[DFT-HSE06] Ca7HgGe16O40 in P1: net magnetic moment μ = 0.00 Bohr magnetons per atom
[DFT-r2SCAN] MgHgS2 in I-42d: net magnetic moment μ = 0.00 Bohr magnetons per atom
[DFT-r2SCAN] Sr24Hf3GeO32 in Pm-3m, no. 221: net magnetic moment μ = 0.00 Bohr magnetons per atom
[r2SCAN+rVV10] ordered CdGeAs1.5P0.5 in C2, no. 5: net magnetic moment μ = 0.00 Bohr magnetons per atom
[DFT-r2SCAN] TmAgTe2 (thulium silver telluride) in P-42_1m, no. 113 (remark: 4f moments left out): net magnetic moment μ = 0.00 Bohr magnetons per atom
[DFT-r2SCAN] SmNb2N4 (samarium niobium nitride) in Pnma, no. 62 (remark: 4f moments left out): net magnetic moment μ = 0.00 Bohr magnetons per atom
[r2SCAN+rVV10] intermetallic Sm2Cu2Cd in P4/mbm, no. 127 (remark: 4f moments left out): net magnetic moment μ = 0.00 Bohr magnetons per atom
[DFT-r2SCAN] intermetallic Pd4Au5 in I4/mmm, no. 139: net magnetic moment μ = 0.00 Bohr magnetons per atom
[DFT-r2SCAN] LuSnF7 (lutetium tin fluoride) in P2_1/c, no. 14: net magnetic moment μ = 0.00 Bohr magnetons per atom
[DFT-r2SCAN] Sm3NS3 in Pnma, no. 62 (remark: 4f moments left out): net magnetic moment μ = 0.00 Bohr magnetons per atom
[DFT-r2SCAN] Hf8C2O in C2/m, no. 12: net magnetic moment μ = 0.00 Bohr magnetons per atom
[DFT-HSE06] Ga5P3Te3 in Pc, no. 7: net magnetic moment μ = 0.00 Bohr magnetons per atom
[DFT-r2SCAN] Nb4C2P in Cmcm: net magnetic moment μ = 0.00 Bohr magnetons per atom
[r2SCAN+rVV10] SrAg2SiSe4 in I-42m, no. 121: net magnetic moment μ = 0.00 Bohr magnetons per atom
[r2SCAN+rVV10] rhombohedral LaGaO3 in R-3c: net magnetic moment μ = 0.00 Bohr magnetons per atom
[DFT-r2SCAN] A15 Ta3Sn: net magnetic moment μ = 0.00 Bohr magnetons per atom
[DFT-r2SCAN] zirconium molybdate (ZrMo2O8) in P2_13, no. 198: net magnetic moment μ = 0.00 Bohr magnetons per atom
[DFT-r2SCAN] intermetallic Zr3ZnGa3 in Cmcm, no. 63: net magnetic moment μ = 0.00 Bohr magnetons per atom
[r2SCAN+rVV10] Ca2GeO4 in Pbam: net magnetic moment μ = 0.00 Bohr magnetons per atom
[DFT-r2SCAN] InRu2O6 (indium ruthenium oxide) in P-3m1, no. 164: net magnetic moment μ = 0.00 Bohr magnetons per atom
[r2SCAN+rVV10] Cd3SeS2 in Fdd2: net magnetic moment μ = 0.00 Bohr magnetons per atom
[DFT-r2SCAN] intermetallic Fe2CoSn3 in Cmmm, no. 65: net magnetic moment μ = 1.11 Bohr magnetons per atom
[DFT-r2SCAN] Ti8CN7 in Fm-3m, no. 225: net magnetic moment μ = 0.00 Bohr magnetons per atom
[HSEsol] Lu11HfSb3SiO28 in C2/m, no. 12: net magnetic moment μ = 0.00 Bohr magnetons per atom